{"compound": "amorphous InGaZnO4", "system": "O atom (bonded to 3 In; 3.12 Å from the defect) at interstitial H (charge -1; as a hydroxyl; nearest metals Ga at 2.4 Å, In at 2.6 Å, Ga at 2.7 Å, Zn at 2.8 Å and In at 3.3 Å)", "method": "DFT (r2SCAN)", "remark": "such values missed their lab check; a learned potential made the glass; it may ionize in a larger cell; metals trap two of the electrons, and in HSE06 such forms are almost never as stable as charge +1", "quadrupole coupling C_Q of ¹⁷O [MHz]": 5.32, "field-gradient asymmetry η": 0.66}